Computed values

Task: estimate the r²SCAN result for InP (F-43m) at a substitutional Mn doping level of 6.1×10²⁰ cm⁻³ (In-site dopant fraction x = 3.12%) (q = 0 dopants in a periodic supercell, undoped-host r2SCAN+rVV10 lattice parameters, -43m site symmetry, scalar-relativistic) (remark: not checked against measurements).
Answer: atom-projected weight of Mn at the conduction band edge E_C 0.4 % and conduction-band-edge spin splitting ΔE_c (minority − majority) 0.012 eV